Computed values

formula  space group  case  theory  result
VZn7  Fm-3m  -  DFT (PBEsol)  lowest optical phonon at the zone centre (negative if imaginary) 65.52 cm⁻¹; electron-phonon coupling constant λ 0.215; electrons' mean free path at 300 K 16.18 nm
Sn2Mg4BaSi  P4/mmm, no. 123  in the BaMg4Ge2Si lattice  PET-MAD-S 1.6 (machine-learned potential)  lowest optical phonon at the zone centre (negative if imaginary) 66.23 cm⁻¹